[r2SCAN meta-GGA] LaYMn2CSi2 (space group Cm): first-shell ⟨d⟩ at the Mn site = 1.809 Å